Calculated properties

Br7Cs2Hg2Rb (I4/mmm) by r²SCAN + SOC => valence spin splitting 0.00 meV, valence spin splitting coefficient α 0.00 eV Å, conduction spin splitting 0.00 meV, conduction spin splitting coefficient α 0.00 eV Å
Br4CdSn (C2/m) by r²SCAN + SOC => valence spin splitting 0.00 meV, valence spin splitting coefficient α 0.00 eV Å, conduction spin splitting 0.00 meV, conduction spin splitting coefficient α 0.00 eV Å